Computed values

crystal, space group, case, theory, remark, result
reaction MoO2(acac)2* → MoO2(acac)* + acac* on Mo(110) precovered with 24.0 B per nm², -, "1.75 nm² cell, acac: acetylacetonate", rev-vdW-DF2, this method missed its lab check on clean surfaces' barriers; a ligand has nearly left the adsorbed molecule; the search may have missed a lower arrangement of the layer; the saddle is mainly another motion than the bond's breaking, activation barrier from the adsorbed reactant 1.21 eV
beta-Ga₂O₃, "C2/m, #12", "oxygen-site carbon adjacent to gallium-site iron, charge +3, spin 2, on the Ga site with 6 O at a mean 2.00 Å and the O site with 3 Ga at a mean 1.87 Å, about Cs symmetry, nucleus: C with 3 O at 1.29 Å and 1 Fe at 2.49 Å, part of the defect, 2.49 Å from the atom with the most spin", r2SCAN on HSE06 geometries, in a test radical the isotropic part was over 25% off the all-electron value, isotropic ¹³C hyperfine coupling a -1.36 MHz; axial ¹³C hyperfine coupling b (A∥ = a + 2b) 0.74 MHz